Calculated properties

Zr2CoGe2 (space group C2/m) was studied in GGA-PBEsol, where its density of states within about 0.2 eV of the Fermi level equals 0.612 states/eV per atom.
The (001) facet of Pt2Rh2Ti3 (space group C2/m, No. 12) (12.6 Å thick) was studied in HSE, where its density of states within about 0.2 eV of the Fermi level equals 0.488 states/eV per atom.
Within GGA-PBEsol, the (10-11) facet of IrPt2Sn4 (space group R-3m, No. 166) (10.9 Å thick) is found to have a density of states within about 0.2 eV of the Fermi level of 0.471 states/eV per atom.
A (010)-oriented film of Mo3V (parent-cubic {110} orientation, thickness of about 9 Å, with replacement of the outermost vanadium by titanium) was studied in r²SCAN (remark: doubtful), where its density of states within about 0.2 eV of the Fermi level equals 0.855 states/eV per atom.
Within GGA-PBEsol, AgCl6K2V (space group P-3m1, No. 164) is found to have a density of states within about 0.2 eV of the Fermi level of 0.718 states/eV per atom, a spin polarisation near the Fermi level of 100 %, a shear modulus (Hill average) of 3.87 GPa, a Young's modulus (Hill average) of 10.59 GPa, an elastic constant C11 of 27.78 GPa and an elastic constant C12 of 10.14 GPa.
Within SOGGA, the (10-10) facet of CoGa3Ge2La3 (space group P-62m, No. 189) (18.6 Å thick) is found to have a density of states within about 0.2 eV of the Fermi level of 0.528 states/eV per atom, a spin polarisation near the Fermi level of 2.93 % and a largest spin moment on one atom of 0.173 μB.
Within optB86b-vdW, the (010) facet of B2CY (space group Pbam, No. 55) (13.6 Å thick) is found to have a density of states within about 0.2 eV of the Fermi level of 0.262 states/eV per atom.
The (100) facet of Co2FeRh (space group I-4m2, No. 119) (7.2 Å thick) was studied in HSE, where its density of states within about 0.2 eV of the Fermi level equals 0.319 states/eV per atom, its spin polarisation near the Fermi level equals -39.35 % and its largest spin moment on one atom equals 3.495 μB.